Q: What does DFT-PBE give for K3BiSbCl9 (space group P3m1, No. 156)?
A: The calculated smallest direct gap is 2.844 eV.

Q: What does WC give for lithium strontium orthosilicate (Li2SrSiO4) (space group P3121, No. 152)?
A: The calculated smallest direct gap is 4.974 eV.

Q: What does DFT (r2SCAN) give for SnAs2S4 (space group Pnma)?
A: The calculated smallest direct gap is 0.919 eV.

Task: estimate the PW91 result for KNbO3 (space group Pm-3m) (on the lattice of AgNbO3).
Answer: calculated smallest direct gap 2.285 eV

Task: estimate the DFT (LDA) result for PF5 (space group P63/mmc).
Answer: calculated smallest direct gap 7.329 eV

Task: estimate the HSE06@PBE result for elpasolite Na2LiAlH6.
Answer: calculated smallest direct gap 3.869 eV

Task: estimate the HSE03 result for marcasite-type ruthenium diarsenide (space group Pnnm, No. 58).
Answer: calculated smallest direct gap 1.279 eV

Task: estimate the HSE06@PBE result for SiGe (space group R-3m, No. 166) (+2% axial strain in the [11-20] direction).
Answer: calculated smallest direct gap 0.906 eV

Q: What does RPBE give for CuAu-ordered GaAlN2 (ε_biax = -1% in the (110) plane)?
A: The calculated smallest direct gap is 2.732 eV.

Task: estimate the HSE06@PBE result for Cd4SeTe3 (space group Pmm2).
Answer: calculated smallest direct gap 1.201 eV

As measured, Si (Fd-3m) has a smallest direct gap of 3.37 eV (298 K).
Task: estimate the PBE0 result for hexagonal diamond elemental silicon.
Answer: calculated smallest direct gap 2.291 eV

Task: estimate the PBE0 result for MgCd2ZnTe4 (space group P3m1, No. 156).
Answer: calculated smallest direct gap 2.543 eV

As measured, unstrained MgTe (β, wurtzite, P63mc) has a band gap of 3.49 eV (direct).
Q: What does DFT (r2SCAN) give for wurtzite magnesium telluride (ε_biax = -1% in the (0001) plane)?
A: The calculated smallest direct gap is 3.180 eV.

Task: estimate the HSE06@PBE result for CaCdS2O8 (space group Amm2, No. 38) (-1.2% axial strain in the [100] direction).
Answer: calculated smallest direct gap 6.141 eV

Task: estimate the GW (G0W0 from PBE) result for TlGaF4 (space group I-4m2, No. 119).
Answer: calculated smallest direct gap 7.868 eV

Q: What does GW (G0W0 from PBE) give for 1T-hafnium(IV) sulfide (ε_biax = +3% in the (0001) plane)?
A: The calculated smallest direct gap is 2.852 eV.